Computed values

Within HSE06, Fe2InGa3Se8 (No. 5) (ferromagnetic (001) planes stacked antiferromagnetically) is found to have a calculated smallest direct gap of 1.761 eV and a largest spin moment on one atom of 3.481 μB.

Within GW (G0W0@r2SCAN), a sheet of WMo2S6 (+1.5% biaxial strain in its plane) is found to have a calculated smallest direct gap of 2.321 eV.